{"compound": "InGaZnO4 (amorphous, quench rate = 3 K/ps)", "system": "Ga atom (bonded to 4 O; 3.18 Å from the defect) at an O vacancy (charge +2; the missing O was bonded to 1 In, 1 Ga and 1 Zn; nearest metals Zn at 2.2 Å, Ga at 2.5 Å, In at 2.7 Å, Ga at 3.2 Å and In at 3.4 Å)", "method": "r²SCAN", "remark": "such values missed their lab check; a learned potential made the glass", "quadrupole coupling C_Q of ⁷¹Ga [MHz]": 18.5, "field-gradient asymmetry η": 0.43}